According to DFT (PBE), the (001) surface of CuP2 (P21/c) (13.9 Å film) has a surface energy σ of 1.1 J m⁻². At the DFT-LDA level, MoGeSi(1 0 0) surface (#31) (d_slab = 3.4 Å) (remark: doubtful: it includes the strain energy of another functional's geometry) shows a surface energy σ of 2.2 J m⁻². At the DFT-LDA level, the (11-20) surface of MgZn2O3 (P3m1) (4.8 Å film) shows a surface energy σ of 1.4 J m⁻². According to DFT (PBE), delta′-LiAl3(1 1 1) surface (d_slab = 4.6 Å) (remark: doubtful: it includes the strain energy of another functional's geometry) has a surface energy σ of 0.7 J m⁻². According to PET-OMAD-S (machine-learned potential), the (110) surface of Nb2SiC (P4/mmm) (9.7 Å film) has a surface energy σ of 0.5 J m⁻². According to DFT (PBE), Ba2CdAs2(1 0 0) surface (#36) (d_slab = 6.8 Å) (remark: doubtful: it includes the strain energy of another functional's geometry) has a surface energy σ of 0.7 J m⁻². At the r2SCAN+D3(BJ) level, the (11-20) surface of CdZn3O4 (P3m1) (8.4 Å film) (remark: doubtful: it includes the strain energy of another functional's geometry) shows a surface energy σ of 1.1 J m⁻². According to DFT (PBE), HfSnO4(1 0 0) surface (#65) (d_slab = 6.8 Å) has a surface energy σ of 0.8 J m⁻².